Calculated properties

HSE06+SOC predicts that holes in Zn$_3$BeO$_4$ (Pmn2$_1$) has a Seebeck coefficient at 300 K (doping 1e+18 per cm³) of 581 μV/K, a Seebeck coefficient at 300 K (doping 1e+19 per cm³) of 385 μV/K, a Seebeck coefficient at 300 K (doping 1e+20 per cm³) of 207 μV/K and a Seebeck coefficient at 300 K (doping 1e+21 per cm³) of 100 μV/K.
r²SCAN+SOC predicts that mobile electrons in ZnTe has a Seebeck coefficient at 300 K (doping 1e+18 per cm³) of -220 μV/K, a Seebeck coefficient at 300 K (doping 1e+19 per cm³) of -75 μV/K and a Seebeck coefficient at 300 K (doping 1e+20 per cm³) of -78 μV/K.
r²SCAN+SOC gives mobile electrons in Li$_4$Sr$_3$Ge$_2$N$_6$ (C2/m) a Seebeck coefficient at 300 K (doping 1e+18 per cm³) of -375 μV/K, a Seebeck coefficient at 300 K (doping 1e+19 per cm³) of -196 μV/K, a Seebeck coefficient at 300 K (doping 1e+20 per cm³) of -114 μV/K and a Seebeck coefficient at 300 K (doping 1e+21 per cm³) of -40 μV/K.
HSE06+SOC gives mobile electrons in BaSn$_2$O$_3$ (Imma) a Seebeck coefficient at 300 K (doping 1e+18 per cm³) of -465 μV/K, a Seebeck coefficient at 300 K (doping 1e+19 per cm³) of -270 μV/K, a Seebeck coefficient at 300 K (doping 1e+20 per cm³) of -100 μV/K and a Seebeck coefficient at 300 K (doping 1e+21 per cm³) of -25 μV/K.